| crystal | space group | system | theory | result |
|---|---|---|---|---|
| Sc3Ir2Ga3 | P31m | neutral Ir interstitial, 24-atom cell | HSE06 | density of states N(E) averaged over approximately E_F ± 0.4 eV 0.480 states/eV per atom |
| La2Ag3Cu2 intermetallic | C2/m, #12 | - | r²SCAN | density of states N(E) averaged over approximately E_F ± 0.4 eV 0.596 states/eV per atom |
| Ta2W3Mo2 intermetallic | C2/m, #12 | hafnium at the tantalum position (Hf_Ta), 1 in 8 | HSE06 | density of states N(E) averaged over approximately E_F ± 0.4 eV 0.472 states/eV per atom |
| TaRu5 | C2/c | neutral Ta-on-Ru antisite (next to 10 Ru and 2 Ta), 36-atom cell | HSE06 | density of states N(E) averaged over approximately E_F ± 0.4 eV 0.745 states/eV per atom |
| zirconium molybdenum ruthenium silicide (Zr3MoRu2Si3) | Amm2, #38 | - | LDA | density of states N(E) averaged over approximately E_F ± 0.4 eV 0.401 states/eV per atom |
| MnZnGa2 intermetallic | P4/mmm, #123 | - | r2SCAN+rVV10 | density of states N(E) averaged over approximately E_F ± 0.4 eV 0.242 states/eV per atom; largest single-site spin moment (m_max) 3.646 μB |
| MgZr2In | P4/mmm | Pb substituting for Mg, 1 in 8 | r²SCAN | density of states N(E) averaged over approximately E_F ± 0.4 eV 0.757 states/eV per atom |
| Cu10Hg4AlGa intermetallic | Cmmm, #65 | - | LDA+SOC | density of states N(E) averaged over approximately E_F ± 0.4 eV 0.237 states/eV per atom |
| tantalum tungsten selenide (TaW3Se8) | Imm2, #44 | neutral tantalum-on-tungsten antisite defect (Ta_W) (site 2 of 2), 24-atom cell | SOGGA | density of states N(E) averaged over approximately E_F ± 0.4 eV 0.334 states/eV per atom |
| Ga5Al3N6P2 | Cm, #8 | germanium at the phosphorus position (Ge_P) (next to 3 Al and 1 Ga), 1 in 4 | PBEsol | density of states N(E) averaged over approximately E_F ± 0.4 eV 0.058 states/eV per atom |
| iron palladium phosphide (FePdP) | P4/nmm, #129 | antimony at the phosphorus position (Sb_P), 1 in 8 | PBEsol | density of states N(E) averaged over approximately E_F ± 0.4 eV 0.878 states/eV per atom; degree of spin polarisation around E_F -41.25 %; net magnetic moment of the simulation cell (spin only) 5.127 μB; largest single-site spin moment (m_max) 0.702 μB |
| hafnium titanium niobium nitride (HfTi4NbN6) | P3m1, #156 | - | rev-vdW-DF2 | density of states N(E) averaged over approximately E_F ± 0.4 eV 0.424 states/eV per atom |